Calculated properties

amorphous SiO₂ with 4.1 OH/nm², reaction [C2H3O2]* + Hf(MeCp)2Me(OMe) → Me* + [C2H3O2]Hf(MeCp)2(OMe) (Hf(MeCp)2Me(OMe) = methoxo(methyl)bis(methylcyclopentadienyl)hafnium) at a full inhibitor layer of acetic acid (bound by AcOH + OH* → C2H3O2* + H2O; 3.4 per nm²), lateral cell area: 1.45 nm² / optB88-vdW//r²SCAN+rVV10 (remark: not checked against measurements; one patch of a glass that a learned potential made; the slab has a lower form) / energy of the adsorbed products relative to the separated reactants: -1.88 eV
polar o-phase (Pca21) HfO₂ (111) film with 5 layers of metal ions and vacuum on both sides, top and bottom surfaces each with 3 adsorbed H₂O per 45 Å² cell, polar direction c / PBEsol on r²SCAN+rVV10 geometries (remark: the same calculation in r2SCAN+rVV10 missed its lab check; includes the effect of the field from its faces' net charge) / [E(slab + n H₂O) − E(bare slab) − n E(H₂O)]/n: -1.311 eV
layer of adsorbed NH₃ on β-Mo₂N(001) with mixed Mo/N termination, simulation cell of 1.08 nm² in the surface plane / rev-vdW-DF2 / work function at an adsorbate density of 0.9 nm⁻²: 3.51 eV / mean net charge per adsorbate from Bader analysis, coverage 0.9 per nm²: 0.07 e / work function at an adsorbate density of 3.7 nm⁻²: 2.60 eV / mean net charge per adsorbate from Bader analysis, coverage 3.7 per nm²: -0.02 e / work function at an adsorbate density of 5.6 nm⁻²: 2.56 eV / mean net charge per adsorbate from Bader analysis, coverage 5.6 per nm²: -0.09 e
H/Si(111) at a coverage of one H on every top-layer Si atom, etch step (*Si)GeCl3 + HCl(g) → *SiH + GeCl4(g) (HCl breaking the last Ge-Si back bond), periodic slab with a lateral area of 1.15 nm² / transition-state theory on r²SCAN+rVV10 (remark: this method missed its lab check on barriers) / log10 of the forward rate per vacant site (s⁻¹) from the gas at a reactant partial pressure of 1 Torr and 25 °C: -32.8 / log10 of the forward rate per vacant site (s⁻¹) from the gas at a reactant partial pressure of 1 Torr and 250 °C: -17.4 / log10 of the forward rate per vacant site (s⁻¹) from the gas at a reactant partial pressure of 1 Torr and 600 °C: -9.1 / log₁₀ of the surface reaction rate constant k (s⁻¹) from the adsorbed state at 25 °C: -27.4 / log₁₀ of the surface reaction rate constant k (s⁻¹) from the adsorbed state at 250 °C: -10.6
bare W(110) slab, dicarbonyl(methylcyclopentadienyl)(nitrosyl)molybdenum adsorbed, lateral cell area: 1.13 nm² / transition-state theory on optB88-vdW//r²SCAN+rVV10 (remark: not checked against measurements; the adsorbed molecule has a nearly broken bond) / kB T² d ln k_des/dT for molecular desorption at 250 °C: 6.03 eV / log10 k_des (k_des in s⁻¹) for desorption of the intact molecule at 150 °C: -50.1 / log10 k_des (k_des in s⁻¹) for desorption of the intact molecule at 250 °C: -36.4 / log10 k_des (k_des in s⁻¹) for desorption of the intact molecule at 350 °C: -27.1 / log10 k_des (k_des in s⁻¹) for desorption of the intact molecule at 450 °C: -20.4
gas-phase dissociative ionization e⁻ + SiMe3(SH) → SiMe2(SH)⁺ + CH3 + 2 e⁻ / r²SCAN-D4//ωB97X-D3(BJ) (remark: not checked against measurements) / thermodynamic threshold energy at 0 K: 9.91 eV
gas-phase unimolecular decomposition of the GeCl₃(NCO) cation to the GeCl₃ cation and neutral NCO / ωB97M-V//ωB97X-D3(BJ) (remark: not checked against measurements) / dissociation energy at 0 K: 1.34 eV
perovskite SrTiO₃/SrHfO₃ (111) superlattice, 2 and 2 cation planes in turn, stress-free, space group Pc, pseudocubic axes a ≤ b ≤ c / DFT (PBEsol) (remark: not checked against measurements) / lattice parameter along the a axis: 3.977 Å / unit-cell dimension b: 3.988 Å / unit cell parameter c: 3.988 Å / V_cell/Z: 63.26 Å3 / mean interoctahedral B–X–B bond angle: 162.4 degrees / largest departure of a unit-cell angle from 90°: 0.2 degrees
amorphous InGaZnO4 of low density (5.24 g/cm³), O atom (bonded to 1 In, 1 Ga and 2 Zn at 1.84 to 2.18 Å), defect-free, quenched sample 3 / DFT (r2SCAN) (remark: such values missed their lab check; a learned potential made the glass) / ¹⁷O quadrupolar coupling constant C_Q: 2.90 MHz / quadrupolar asymmetry parameter ηQ: 0.08
wurtzite ZnO with Be on 16.7% of the cation sites, stress-free, one quasi-random Zn40Be8O48 cell / DFT (PBEsol) (remark: not checked against measurements) / static k value perpendicular to the c-axis at fixed strain: 9.41 / ε33^S (static): 10.32
zinc-blende GeSi (F-43m), O on Ge's site, with the pure elements as reservoirs / r²SCAN with HSE06 band edges (remark: not checked against measurements) / midgap formation energy: -0.51 eV / stable charge state q at midgap EF: 0.00 e
isolated system of one neutral titanium atom and one neutral selenium atom, lowest-energy electronic state found / scalar-relativistic r²SCAN / highest occupied molecular orbital energy at a separation of 0.6 Å: -4.89 eV / highest occupied molecular orbital energy at a separation of 0.7 Å: -5.19 eV / highest occupied molecular orbital energy at a separation of 0.8 Å: -3.61 eV / highest occupied molecular orbital energy at a separation of 0.9 Å: -2.42 eV / highest occupied molecular orbital energy at a separation of 1 Å: -3.30 eV / highest occupied molecular orbital energy at a separation of 1.1 Å: -3.06 eV